Simulation summary

Formula & Symmetry & System & Theory & Remark & Result \\
\hline
Mn6V3NbTa2 & Cmmm, #65 & +2% (010) biaxial strain & DFT (PBEsol) & - & V/N 12.9 Å^3/atom \\
Pb2SnSiO8 & Cmmm, #65 & - & HSE06 hybrid DFT & - & calculated direct band gap 1.269 eV \\
h-gallium(II) telluride & - & under uniaxial strain of -1.2% in the [1-100] direction & r2SCAN+D3(BJ) & - & avg. transverse strain εT 0.250 % \\
Ca4TeSI2 & P2/m, #10 & - & DFT (PBEsol) & - & V/N 28.7 Å^3/atom \\
ZrHf3S2Se4Te2 & Cm, #8 & - & DFT-LDA & doubtful: it includes the strain energy of another functional's geometry & ΔH_mix relative to Zr2SSe2Te (Pm) and Hf2SSe2Te (Pm) 1.509 meV per atom \\
CaPd2As4 & I4/mmm & - & PET-MAD-S 1.6 (machine-learned potential) & - & highest zone-center phonon frequency of the computed cell 267.9 cm⁻¹ \\
AgAuSn8 & C222 & - & DFT (PBEsol) & - & V/N 24.9 Å^3/atom \\
potassium metaborate & C2/m, #12 & - & DFT-LDA & doubtful & reciprocal of the direction-averaged inverse hole effective mass 2.957 m_0 \\
HfSiC2 & Pmn2_1, #31 & - & BLYP & doubtful: it includes the strain energy of another functional's geometry & E_form -0.24 eV/atom \\
TiHfSe4 & Pmn2_1, #31 & - & r2SCAN meta-GGA & doubtful & CBM effective mass 0.61 m_0 \\
AlCuPt2 & Cmmm, #65 & - & DFT-LDA & - & calculated band gap 0.00 eV \\
Hf2TaNbC4 & Cmmm & - & PET-OMat-S (machine-learned potential) & - & V/N 11.9 Å^3/atom \\